Calculated properties

Calculations on the La_Hf-Ta_Hf associate in monoclinic HfO₂ (P2₁/c) (charge -1, spin 1/2, about C1 symmetry, nucleus: Hf with 7 O at 2.05 to 2.23 Å, 3.39 Å from the atom with the most spin) with DD-PBE0 on HSE06 geometries yield an atomic spin population (Voronoi partitioning) of 0.008 electrons.
Calculations on the La_Hf-V_O associate in HfZrO₄ (Pc) (polar orthorhombic phase, Hf and Zr in alternate (001) planes, charge -2, spin 1/2, on the O site with 2 Hf and 1 Zr at a mean 2.11 Å, about C1 symmetry, nucleus: Zr with 7 O at 2.04 to 2.33 Å, 6.19 Å from the atom with the most spin) with r²SCAN on HSE06 geometries yield an atomic spin population (Voronoi partitioning) of 0.096 electrons.
Calculations on interstitial Rh in 4H-SiC (P63mc) (4H polytype, charge +2, spin 1/2, about Cs symmetry, nucleus: Si with 4 C at 1.87 to 1.89 Å, 3.74 Å from the atom with the most spin) with r²SCAN on HSE06 geometries yield an atomic spin population (Voronoi partitioning) of 0.017 electrons.
Calculations on the Y_Al-Y_Al associate in sapphire (Al₂O₃) (charge +1, spin 1/2, about C1 symmetry, nucleus: Y with 8 O at 2.07 to 3.00 Å, part of the defect, 4.12 Å from the atom with the most spin) with r²SCAN on HSE06 geometries yield an atomic spin population (Voronoi partitioning) of 0.011 electrons.
Calculations on Si on B's site next to a vacancy of N in h-BN (P63/mmc) (at the measured lattice, charge +1, spin 1/2, about C2 symmetry, nucleus: Si with 2 N at 1.71 Å, part of the defect, 2.21 Å from the atom with the most spin) with hybrid DFT (HSE06) yield an atomic spin population (Voronoi partitioning) of 0.169 electrons, a s-orbital spin population in the atom's PAW sphere of -0.013 electrons, an atomic p spin population ρp (PAW sphere) of 0.049 electrons and a d-orbital spin population in the atom's PAW sphere of 0.042 electrons.
Calculations on the In_P defect in zinc-blende InP (F4̄3m) (charge -1, spin 1/2, about Cs symmetry, nucleus: In with 4 P at 2.55 to 2.56 Å, 6.51 Å from the atom with the most spin, mean of 2 alike) with hybrid DFT (HSE06) yield an atomic spin population (Voronoi partitioning) of 0.014 electrons, a s-orbital spin population in the atom's PAW sphere of 0.003 electrons, an atomic p spin population ρp (PAW sphere) of 0.009 electrons and a d-orbital spin population in the atom's PAW sphere of 0.004 electrons.
With r²SCAN on HSE06 geometries, we obtain for the As_Ge-V_Ge associate in diamond-cubic Ge (at the measured lattice, charge 0, spin 1/2, about Cs symmetry, nucleus: Ge with 4 Ge at 2.44 to 2.48 Å, 2.48 Å from the atom with the most spin, mean of 2 alike) (remark: probably depends on the cell's size; sensitive to the k-mesh) an atomic spin population (Voronoi partitioning) of 0.041 electrons.
Calculations on the Al_Si-Liᵢ associate in alpha-quartz SiO₂ (charge -1, spin 1/2, about C1 symmetry, nucleus: Si with 4 O at 1.65 to 1.73 Å, with the most spin) with PBEsol on HSE06 geometries (remark: this charge is never the stable one) yield an atomic spin population (Voronoi partitioning) of 0.291 electrons.
With r²SCAN on HSE06 geometries, we obtain for Ni on Si's site in Si2N2O (Cmc21) (charge +1, spin 5/2, about C1 symmetry, nucleus: Si with 1 O at 1.61 Å and 3 N at 1.71 to 1.74 Å, 3.09 Å from the atom with the most spin, mean of 2 alike) an atomic spin population (Voronoi partitioning) of 0.003 electrons.
With DD-PBE0 on HSE06 geometries, we obtain for the Cd_Ga-Zn_Ga associate in wurtzite GaN (charge 0, spin 1, about C1 symmetry, nucleus: Ga with 4 N at 1.93 to 1.95 Å, 1.93 Å from the atom with the most spin, mean of 2 alike) an atomic spin population (Voronoi partitioning) of -0.003 electrons.
With PBEsol on HSE06 geometries, we obtain for the Cl_O-Hᵢ associate in baddeleyite (ZrO₂) (charge -1, spin 1/2, on the O site with 3 Zr at a mean 2.09 Å, about C1 symmetry, nucleus: Zr with 6 O at 2.04 to 2.38 Å, 1 H at 2.11 Å and 1 Cl at 2.73 Å, 3.56 Å from the atom with the most spin) an atomic spin population (Voronoi partitioning) of 0.034 electrons.
Calculations on the Ru_Ga defect in zinc-blende GaP (charge -1, spin 1, about C3v symmetry, nucleus: P with 1 Ru at 2.27 Å and 3 Ga at 2.36 to 2.37 Å, 2.27 Å from the atom with the most spin) with hybrid DFT (HSE06) (remark: the ground state is unsure) yield an atomic spin population (Voronoi partitioning) of 0.019 electrons, a s-orbital spin population in the atom's PAW sphere of -0.004 electrons, an atomic p spin population ρp (PAW sphere) of -0.020 electrons and a d-orbital spin population in the atom's PAW sphere of 0.013 electrons.
With r²SCAN on HSE06 geometries, we obtain for the Al_Y-V_O associate in cubic Y₂O₃ (charge -1, spin 1/2, on the Y site with 6 O at a mean 2.28 Å, about C1 symmetry, nucleus: Y with 5 O at 2.15 to 2.37 Å, 3.62 Å from the atom with the most spin) an atomic spin population (Voronoi partitioning) of 0.086 electrons.
With PBEsol on HSE06 geometries, we obtain for the Sb_Si-Se_Si associate in diamond cubic Si (Fd3̄m) (charge 0, spin 1/2, about C3v symmetry, nucleus: Si with 4 Si at 2.36 Å, 5.8 Å from the atom with the most spin, mean of 6 alike) (remark: probably depends on the cell's size) an atomic spin population (Voronoi partitioning) of 0.007 electrons.
Calculations on the Hf_In-V_In associate in bixbyite In₂O₃ (Ia3̄) (charge -1, spin 1/2, on the In site with 6 O at a mean 2.18 Å and the In site with 6 O at a mean 2.19 Å, about C1 symmetry, nucleus: Hf with 6 O at 1.97 to 2.24 Å, part of the defect, 5.39 Å from the atom with the most spin) with hybrid DFT (HSE06) (remark: this charge is never the stable one) yield an atomic spin population (Voronoi partitioning) of 0.000 electrons.
Calculations on the Zn_Sn defect in rutile SnO₂ (charge 0, spin 1, about C2v symmetry, nucleus: Sn with 6 O at 2.01 to 2.14 Å, 2.14 Å from the atom with the most spin, mean of 2 alike) with DD-PBE0 on HSE06 geometries (remark: a lower, rearranged state exists) yield an atomic spin population (Voronoi partitioning) of -0.006 electrons.